Computed values

[PBE] ordered PdGe0.5Si0.5 (P4/mmm): density = 8.592 g/cm³, mean distance to the nearest neighbour = 2.700 Å, lattice constant a = 4.424 Å, lattice constant c = 3.096 Å, mean distance from the Pd site to its 8 nearest neighbours = 2.700 Å
[PBE] AgTiAl2 (P-6m2): calculated band gap = 0.00 eV